Simulation summary

Within transition-state theory on r2SCAN+rVV10, the etch step (*O)SiF3 + Cl(g) → *O• + SiClF3(g) (Cl• breaking the last Si-O back bond, from the Si side; once the site has reacted with 1 HF) on α-quartz SiO2(0001) carrying 9.7 F per nm² (cell area 1.44 nm²) (remark: this method missed its lab check on barriers; semilocal DFT tends to lower or remove radicals' barriers; the products lie above the transition state) is found to have a log10 of the rate constant of crossing the barrier in s⁻¹ (from the adsorbed state, 25 °C) of -9.8 and a log10 of the rate constant of crossing the barrier in s⁻¹ (from the adsorbed state, 250 °C) of -0.4.